Computed values

According to r2SCAN, Ti3Mo2Cu5 [P3m1] (at 15 GPa) has an electronic density of states near the Fermi level (within about 0.2 eV) of 0.841 states/eV per atom.
According to PBE, NbTa2C3 [Immm] (fixed Ta2VC3 cell) has an electronic density of states near the Fermi level (within about 0.2 eV) of 0.287 states/eV per atom.
At the LDA (VWN) level, Ir2RhMo [P3m1] (fixed MoRhCo2 cell) shows an electronic density of states near the Fermi level (within about 0.2 eV) of 0.731 states/eV per atom and an average v_F of 5.362 10⁵ m/s.
At the PBEsol level, AgCoB2 [Amm2] shows an electronic density of states near the Fermi level (within about 0.2 eV) of 0.406 states/eV per atom and an average v_F of 2.942 10⁵ m/s.
According to WC, sederholmite (NiSe) has an electronic density of states near the Fermi level (within about 0.2 eV) of 0.646 states/eV per atom and an average v_F of 4.085 10⁵ m/s.
At the PBEsol level, AgO [P42/mmc] ((001)-plane biaxial strain: +0.75%) shows an electronic density of states near the Fermi level (within about 0.2 eV) of 0.431 states/eV per atom, an average v_F of 3.672 10⁵ m/s, an E_strain of 0.377 meV per atom and an average in-plane stress (σ_xx + σ_yy)/2 (tensile > 0) of 0.815 GPa.
At the r2SCAN level, BiSc [Fm-3m] shows an electronic density of states near the Fermi level (within about 0.2 eV) of 0.157 states/eV per atom and an average v_F of 6.279 10⁵ m/s.
At the PBE+D4 level, CsTlBr3 [Pm-3m] (-3% uniaxial strain along [110]) shows an electronic density of states near the Fermi level (within about 0.2 eV) of 0.229 states/eV per atom, an E_strain of 2.039 meV per atom and a uniaxial stress (+ tensile, − compressive) of -0.564 GPa.
According to LDA, MnFe2Pt [Pmm2] has an electronic density of states near the Fermi level (within about 0.2 eV) of 0.922 states/eV per atom, an electron spin polarization in an energy window around E_F of -7.57 % and a maximum local spin moment of 3.209 μ_B.
According to PBE, TiHfSi2 [Pmc21] has an electronic density of states near the Fermi level (within about 0.2 eV) of 0.280 states/eV per atom.
At the LDA level, Bi2Sn2Ni3 [C2/m] ((001)-plane biaxial strain: +1.5%) shows an electronic density of states near the Fermi level (within about 0.2 eV) of 0.465 states/eV per atom, an E_strain of 4.061 meV per atom and an average in-plane stress (σ_xx + σ_yy)/2 (tensile > 0) of 2.214 GPa.
According to revTPSS, PbHgMn4 [P-6m2] ((10-10)-plane biaxial strain: +1.2%) has an electronic density of states near the Fermi level (within about 0.2 eV) of 0.830 states/eV per atom, an electron spin polarization in an energy window around E_F of 12.08 % and a maximum local spin moment of 3.635 μ_B.